First-principles data

compound, symmetry, theory, effective density of valence states at 300 K [per cm³], distance to the next valence band of its spin [eV], distance to the valence top of the other spin [eV]
ytterbium borate, "R-3c, No. 167", r2SCAN meta-GGA, 2.6e+20, 0.08, 0.21
CoMn3P4O16, "Pm, No. 6", r²SCAN+U, 5.3e+19, 0.09, 0.17
CaLa2NpN4, Fmm2, r2SCAN meta-GGA, 2e+20, 0.01, 0.96
VSn2TlF8, "P-1, No. 2", r²SCAN+U, 2e+20, 0.09, 0.47